First-principles data

* VRuIr (space group Cmcm): r²SCAN unscreened plasma energy of free electrons 5.03 eV, least unscreened plasma energy over polarisations 4.24 eV, lowest plasmon 11.33 eV, sunlight absorbed by an opaque piece 33 %, daylight through a 10 nm film 9 %, width of hyperbolic range 0.00 eV
* ZrSb (zirconium antimonide) (space group P6₃/mmc): r2SCAN+rVV10 unscreened plasma energy of free electrons 3.35 eV, least unscreened plasma energy over polarisations 2.70 eV, lowest plasmon 16.98 eV, sunlight absorbed by an opaque piece 52 %, daylight through a 10 nm film 29 %, width of hyperbolic range 0.00 eV